Calculated properties

[PET-OMAD-S (machine-learned potential)] tetragonal ordered Ba0.5Sr0.5Si2 [I-4m2]: enthalpy of formation = -0.40 eV atom⁻¹